[r2SCAN] trigonal HfTiO (No. 156): total magnetic moment per atom = 0.0 μB/atom
[r2SCAN] trigonal HfTiGaC (No. 164): enthalpy of formation = -0.8 eV/atom
[PBEsol] trigonal La2C2I (No. 152): enthalpy of formation = -0.7 eV/atom
[r2SCAN+rVV10] hexagonal actinium bromide (No. 176): theoretical minimum direct energy gap = 4.55 eV
[r2SCAN] K2Hg5Se6 (P1): ion-clamped dielectric constant (r²SCAN) = 7.30
[r2SCAN] rhombohedral YZrCN (No. 160): theoretical E_gap = 0.0 eV
[r2SCAN+rVV10] hexagonal Cs3OI (No. 194): pressure derivative of the average refractive index (dn/dP) = 49.05 10⁻³ per GPa, maximum stress-optic coefficient = 15.78 per TPa, highest AO figure of merit for longitudinal acoustic waves = 45.82 10⁻¹⁵ s³/kg, max. Brillouin FOM (n⁷p²/ρv) = 407 10⁻⁹ m² s/kg
[r2SCAN+D4] W3MoSe4S4 (P-6m2): mass per unit volume = 7.76 g/cm³, energy above the convex hull of competing phases = 14 meV/atom
[r2SCAN] tetragonal LiMgPt2Sb2 (No. 122): mass per unit volume = 9.14 g/cm³, E_coh = 4.01 eV/atom, density of states at the Fermi level = 0.46 per eV per atom
[r2SCAN] monoclinic LiHg2ScO4 (No. 12): mass per unit volume = 7.99 g/cm³, energy above the convex hull of competing phases = 58 meV/atom, E_coh = 4.00 eV/atom
[HSE06] monoclinic WB2O6 (No. 8): theoretical E_gap = 4.5 eV
[r2SCAN+rVV10] monoclinic Sn2OF2 (No. 11): total magnetic moment per atom = 0.0 μB/atom
[r2SCAN] tetragonal CaBe2Ge2 (No. 129): enthalpy of formation = -0.3 eV/atom
[r2SCAN] tetragonal Sc3As2S (No. 139): line resistivity at 8 nm linewidth and 300 K (square cross-section, r2SCAN) = 32.1 uOhm cm
[r2SCAN] Cs2RbTlF6 (Fm-3m): V/N = 22 Å^3/atom
[r2SCAN] orthorhombic Y7In3C2 (No. 65): fraction of incident solar radiation absorbed by a flat surface = 52 %, localized surface plasmon resonance quality factor −ε1/ε2 at 633 nm = 0.00, optical reflectivity at a wavelength of 633 nm = 50 %, light transmittance τv of a layer of thickness 10 nm under daylight illumination = 23 %, reflectivity difference ΔR between polarisations at λ = 633 nm = 8 points, mean interband contribution to Im ε between 800 and 2500 nm = 16.3